Calculated properties

Si, As-N pair (As_Si–Nᵢ), charge 0, Cs symmetry, local vibrational mode: the highest of 3 | PBEsol at r2SCAN's lattice | harmonic wavenumber (64-site cell, one k-point): 976 cm-1